First-principles data

Within rev-vdW-DF2//r2SCAN+rVV10, TaF5 adsorbed on monolayer MoS2 (freestanding) (adsorbed without dissociation, 0.72/nm²) (remark: not checked against measurements; counts from the monomer, though the vapour can be largely dimers) is found to have an energy of adsorption, negative when adsorption is favorable of -0.40 eV.

Within HSE06, Zn on Si's site in 3C-SiC (F-43m) (in its lowest form at each charge) (remark: not checked against measurements) is found to have a relaxation volume in charge state 0 of 5.2 Å³, a dE_f/dε for biaxial strain in the (001) plane, tension positive, q = 0 of -99 meV/%, a lowest slope of formation energy vs. tensile strain among defect orientations, uniaxial stress along [110], charge 0 of -77 meV/% and a maximum ∂E_form/∂ε over orientations, uniaxial tension along [110] with lateral relaxation, charge state 0 of -28 meV/%.